DFT results

r2SCAN+rVV10 predicts that a freestanding ZrO2 membrane with (211) faces and 5 cation layers, derived from the antipolar orthorhombic Pbca polymorph (pristine surface, indexed using lattice parameters 10.1, 5.3 and 5.1 Å) (remark: not checked against measurements) has a mean cation Bader charge in cation layer 1 (counted from the surface, mean of both faces) of 2.65 e, a mean cation Bader charge in cation layer 2 (counted from the surface, mean of both faces) of 2.68 e and a mean cation Bader charge in cation layer 3 (counted from the surface, mean of both faces) of 2.68 e.

r2SCAN+rVV10 predicts that a free-standing (101) film of 2 cation layers cut from tetragonal (P42/nmc) HfO2 (indexed on a 3.6 × 3.6 × 5.2 Å cell, in-plane lattice relaxed, with areas as cut, bare) (remark: not checked against measurements; the film left that phase as it relaxed, and what it became depends on the search) has a mean cation Bader charge in cation layer 1 (counted from the surface, mean of both faces) of 2.66 e.